Calculated properties

Compound; Symmetry; Theory; Remark; Volume [Å³/atom]
IrLi2Sb; F-43m, No. 216; HSE06 hybrid DFT; -; 15
IO2F; Cc, No. 9; r²SCAN+D3(BJ); doubtful: it relaxed to a cell whose proportions differ from the given one's by over 8%; 16